Computed values

| Compound | Space group | Functional | Computed energy gap [eV] |
|---|---|---|---|
| MnBa₂Se₃ | Pnma | HSE06 | 2.53 |